We ran r²SCAN on O replacing As in Al₈SbAs₇ (F4̄3m, cubic) (ordered alloy, 24g site, 4 Al neighbours at a mean 2.47 Å) and found that its oxygen Bader net charge at a total defect charge of +1 is -1.78 e and its oxygen Bader net charge at a total defect charge of -1 is -1.73 e.